DFT results

trigonal HfTiInN (hafnium titanium indium nitride) (P-3m1, no. 164), (11-20) surface plane, 7.9 Å thick film by HSE12 → work function 3.36 eV
tetragonal ScZr<sub>2</sub>Zn<sub>5</sub> intermetallic (I4/mmm, no. 139) by HISS → calculated band gap 0.00 eV
hexagonal Hf<sub>4</sub>GeC<sub>2</sub>S (P-6m2, no. 187), Hf<sub>i</sub><sup>0</sup> defect, simulation box of 32 atoms by HSEsol → density of states within about 0.4 eV of the Fermi level 0.286 states/eV per atom
tetragonal ZrMn<sub>2</sub>B<sub>2</sub> (zirconium manganese boride) (I4/mmm, no. 139), B<sub>i</sub><sup>0</sup> defect, simulation box of 25 atoms by PBEsol → density of states within about 0.4 eV of the Fermi level 0.790 states/eV per atom, spin polarisation near the Fermi level 23.79 %, net spin moment of the cell 6.928 μB, largest spin moment on one atom 1.012 μB
monoclinic ordered HfS<sub>1.5</sub>Se<sub>0.5</sub> (Pm, no. 6) by MGGAC → hole mass (harmonic mean over directions) 0.390 m_e
hexagonal CoPd<sub>2</sub>Ni intermetallic (P-6m2, no. 187), Fe<sub>Ni</sub> defect, 1/9 substitution by r2SCAN → lattice constant a 2.677 Å, lattice constant c 8.476 Å, mean distance from the doped site to its 12 nearest neighbours 2.646 Å, change in volume per atom 0.043 %
orthorhombic Y<sub>2</sub>Ni<sub>3</sub> intermetallic (Cmce, no. 64), (110) surface plane, 4.4 Å thick film by LDA → density of states within about 0.2 eV of the Fermi level 0.752 states/eV per atom
hexagonal Zr<sub>2</sub>BTe (P6<sub>3</sub>/mmc, no. 194), Br<sub>Te</sub> defect, Br doping level: 25% by mBEEF → density of states within about 0.4 eV of the Fermi level 0.397 states/eV per atom
B1 YN, Zr<sub>Y</sub> defect, 1/27 substitution by r2SCAN → substitution energy -0.36 eV
tetragonal Au<sub>4</sub>Al<sub>3</sub> intermetallic (I4/mmm, no. 139), (110) surface plane, 4.9 Å thick film by SevenNet-0 (machine-learned potential) → surface energy 0.42 J/m2
orthorhombic ScMg<sub>11</sub>B<sub>4</sub>N<sub>12</sub> (Cmmm, no. 65), middle dopant pair by PBEsol (remark: doubtful) → interaction energy of the pair (negative for attraction) 0.335 eV
orthorhombic TiNiAs (titanium nickel arsenide) (Pnma, no. 62), (001) surface plane, 10.6 Å thick film by PBEsol → density of states within about 0.2 eV of the Fermi level 0.996 states/eV per atom
MgZnSiO4 (Cm) by HSE06@PBE → calculated widest gap near the Fermi level 4.184 eV, calculated gap between filled and empty levels 4.184 eV
trigonal SrMgAu<sub>2</sub>Zn<sub>2</sub> intermetallic (P-3m1, no. 164) by PBEsol → density of states within about 0.2 eV of the Fermi level 0.401 states/eV per atom, shear modulus (Hill average) 27.50 GPa, Young's modulus (Hill average) 72.47 GPa, elastic constant C11 136.6 GPa, elastic constant C12 66.49 GPa, elastic constant C13 37.68 GPa
monoclinic Cd<sub>2</sub>Mn<sub>3</sub>O<sub>8</sub> (cadmium manganese oxide) (C2/m, no. 12), S<sub>O</sub> defect (site 1 of 3), 1/16 substitution by DD-r2SCANH (remark: not the ground state) → calculated widest gap near the Fermi level 2.587 eV, calculated gap between filled and empty levels 2.587 eV, net spin moment of the cell 18 μB, largest spin moment on one atom 3.057 μB
tetragonal BeCd<sub>4</sub>S<sub>5</sub> (beryllium cadmium sulfide) (I-4, no. 82) by PBEsol → hole mass (harmonic mean over directions) 0.359 m_e, shear modulus (Hill average) 23.00 GPa, Young's modulus (Hill average) 61.92 GPa, elastic constant C11 91.45 GPa, elastic constant C12 50.48 GPa, elastic constant C13 58.14 GPa
tetragonal Pt<sub>2</sub>Au intermetallic (I4/mmm, no. 139), (110) surface plane, 9.9 Å thick film by EAM (force field) → surface energy 1.06 J/m2
monoclinic Ni<sub>2</sub>AuAgSn<sub>4</sub> intermetallic (C2/m, no. 12), (010) surface plane, 6.1 Å thick film by BEEF-vdW → calculated band gap 0.00 eV
hexagonal AgIn<sub>3</sub> intermetallic (P-6m2, no. 187), (11-20) surface plane, 4.8 Å thick film by SCAN+rVV10 (remark: doubtful: it includes the strain energy of another functional's geometry) → surface energy 0.56 J/m2
cubic Ir<sub>3</sub>In<sub>7</sub> intermetallic (Im-3m, no. 229), Ru<sub>Ir</sub> defect, 1/12 substitution by MACE-MPA-0 (machine-learned potential) → substitution energy 0.60 eV
Ti2Si3 (Fmmm), Sc substituting for Ti (11-fold site), 1 in 12 by r2SCAN+SOC → substitution energy -0.26 eV
monoclinic Na<sub>6</sub>MgSn<sub>2</sub> intermetallic (C2/m, no. 12), (010) surface plane, 10.9 Å thick film by r2SCAN → work function 3.27 eV
rhombohedral BaReF<sub>6</sub> (barium rhenium fluoride) (R-3m, no. 166), (11-20) surface plane, 3.7 Å thick film by r2SCAN+rVV10 → net moment 0.38 μB/atom
monoclinic Sr<sub>2</sub>Pd<sub>2</sub>In<sub>3</sub> intermetallic (C2/m, no. 12), (001) surface plane, 13.9 Å thick film by r2SCAN → surface energy 0.88 J/m2
tetragonal Y<sub>2</sub>Pd<sub>2</sub>Al intermetallic (P4/mbm, no. 127), (101) surface plane, 11.7 Å thick film by SCAN+rVV10 → work function 3.27 eV
orthorhombic CrAl intermetallic (Pnma, no. 62), Mo<sub>Cr</sub> defect (next to 8 Al and 6 Cr), 1/16 substitution by PBEsol → lattice constant a 8.525 Å, lattice constant b 4.131 Å, lattice constant c 5.799 Å, mean distance from the doped site to its 14 nearest neighbours 2.735 Å, change in volume per atom 1.222 %
tetragonal Ti<sub>5</sub>Ru<sub>4</sub>Cu intermetallic (P4/m, no. 83), (101) surface plane, 11.1 Å thick film by r2SCAN+SOC → density of states within about 0.2 eV of the Fermi level 0.753 states/eV per atom
trigonal CoRu<sub>5</sub>Ni<sub>6</sub>Cu<sub>3</sub> intermetallic (P31m, no. 157) by HSE06 → density of states within about 0.4 eV of the Fermi level 0.371 states/eV per atom, spin polarisation near the Fermi level 12.14 %, largest spin moment on one atom 2.159 μB
orthorhombic Ga<sub>5</sub>NAs<sub>4</sub> (Imm2, no. 44), (100) surface plane, 3.8 Å thick film by HSE06 → ionization energy 6.04 eV
monoclinic AlGaPSb (P2/m, no. 10) by PBEsol → calculated gap between filled and empty levels 0.000 eV
tetragonal Sr<sub>2</sub>NbO<sub>4</sub> (strontium niobium oxide) (I4/mmm, no. 139), (100) surface plane, 8.0 Å thick film by HSE06 (remark: doubtful: it includes the strain energy of another functional's geometry) → surface energy 0.89 J/m2
monoclinic Pt<sub>2</sub>Cu intermetallic (C2/m, no. 12) by r2SCAN → density of states within about 0.4 eV of the Fermi level 0.784 states/eV per atom